DFT results

pristine AlN(10-10) after adsorption of 4.3 HF/nm², reaction HF(g) → HF(surface, split or whole), 0.93 nm² cell by rev-vdW-DF2//r2SCAN+rVV10 (remark: not checked against measurements) => average ΔE of reaction over the coverage range from zero to the present coverage -3.54 eV, coverage-averaged reaction energy, 3.2 nm⁻² → this coverage -3.67 eV
hydroxylated m-HfO2(-111) with singly coordinated and bridging OH at 2.3 and 2.3 per nm² respectively, after HCl adsorption of 6.1 per nm², reaction HCl(g) → HCl(surface, split or whole), 1.31 nm² cell by r2SCAN+rVV10 (remark: not checked against measurements) => average ΔE of reaction over the coverage range from zero to the present coverage -1.35 eV, coverage-averaged reaction energy, 4.6 nm⁻² → this coverage -0.47 eV
clean Cu(100) surface after uptake of 3.9 O atoms/nm², reaction H2O(g) → O(surface) + H2(g), 1.01 nm² cell by RPBE//r2SCAN+rVV10 (remark: r2SCAN+rVV10 missed its lab check) => average ΔE of reaction over the coverage range from zero to the present coverage 0.78 eV
initially bare α-quartz SiO2(0001), closed by siloxane bridges, after adsorbing 4.9 HBr per nm², reaction HBr(g) → HBr(surface, split or whole), 1.44 nm² cell by rev-vdW-DF2//r2SCAN+rVV10 (remark: not checked against measurements; a rebuilt layer, which a real surface needn't reach) => average ΔE of reaction over the coverage range from zero to the present coverage -0.71 eV, coverage-averaged reaction energy, 3.5 nm⁻² → this coverage -0.68 eV